First-principles data

Crystal & Symmetry & System & Functional & Result \\
\hline
Ti3V2N5 & R-3m & +3% uniaxial strain along [0001] & PBEsol & density of states within about 0.2 eV of the Fermi level 0.511 states/eV per atom; uniaxial stress, positive in tension 12.35 GPa \\
hexagonal NbTe$_{4}$W & #187 & -2% (0001) biaxial strain & rev-vdW-DF2 & density of states within about 0.2 eV of the Fermi level 0.686 states/eV per atom; energy relative to the unstrained cell 9.492 meV/atom; mean in-plane stress, positive in tension -2.788 GPa \\